Simulation summary

rVV10 gives GaAl5Sb5As (Cm, No. 8) a formation energy of -0.21 eV per atom.

DFT (r2SCAN) gives Ba2YZrO6 (C2/m, No. 12) a formation energy of -3.28 eV per atom.

hybrid DFT (HSE06) predicts that Mn2FeCo3Si6 (C2/m) has a formation energy of -0.02 eV per atom.

DFT (LDA) predicts that Pb2SeS (C2/m) has a formation energy of -0.56 eV per atom.

DFT (r2SCAN) gives AlNi3Pt4 (I4/mmm, No. 139) a formation energy of -0.42 eV per atom.

rSCAN gives AgCuBr6 (R-3) (remark: doubtful: it includes the strain energy of another functional's geometry) a formation energy of -0.25 eV per atom.

SevenNet-0 (machine-learned potential) predicts that Rb2FCl (R-3m, No. 166) has a formation energy of -2.30 eV per atom.

PET-OMat-S+D3(BJ) (machine-learned potential) gives Zn3In2Se6 (R3) a formation energy of -0.59 eV per atom.

hybrid DFT (HSE06) gives WSi2C3 (P3m1, No. 156) (remark: doubtful: it includes the strain energy of another functional's geometry) a formation energy of 0.15 eV per atom.

DFT (PBEsol) predicts that LiSrRhF6 (P312, No. 149) has a formation energy of -2.67 eV per atom.

DFT (PBEsol) gives Ag2MgGeS2Se2 (Fmm2, No. 42) a formation energy of -0.47 eV per atom.

DFT (PBEsol) gives MgZn2O3 (P-3m1) a formation energy of -1.86 eV per atom.

DFT (r2SCAN) gives Li3Lu2ScPt3Ge3 (Imm2, No. 44) a formation energy of -0.93 eV per atom.

DFT (r2SCAN) gives CdZn5Te6 (R3m) a formation energy of -0.55 eV per atom.

RPA@r2SCAN predicts that W2Si (P-3m1, No. 164) has a formation energy of 0.25 eV per atom.

DFT (PBEsol) predicts that Sc2SnN (R-3m, No. 166) has a formation energy of -1.40 eV per atom.